Computed values

PBE+D3(BJ) predicts that an isolated sheet of ordered Sb2S1.5Te1.5 (space group C2/m) (1L nanosheet) has an electron affinity χ of 4.6 eV.

r²SCAN predicts that an isolated sheet of TiS2 (space group P63/mmc) (3-layer-thick film) has an electron affinity χ of 6.2 eV.